Calculated properties

We ran PET-OMat-S (machine-learned potential) on RhCo [P3m1] (remark: not the ground state; without LO-TO splitting) and found that its top zone-centre optical mode is 267 cm⁻¹. When NaBeSb [P6_3/mmc] (-1.6% biaxial strain in the (0001) plane) is calculated with LDA, the calculated Eg is 0.9 eV. When PtGe3SSe3 [R3m] is calculated with SevenNet-0 (machine-learned potential) (remark: doubtful: it relaxed to a cell whose proportions differ from the given one's by over 8%), the frequency of the lowest Γ-point optical mode (negative values denote imaginary frequencies) is -44.39 cm⁻¹. When GeSi3 [P3m1] (+0.8% uniaxial strain along [0001]) is calculated with Tersoff (force field), the ΔE vs. the undeformed cell is 0.676 meV atom⁻¹ and the uniaxial stress (tension positive) is 1.312 GPa.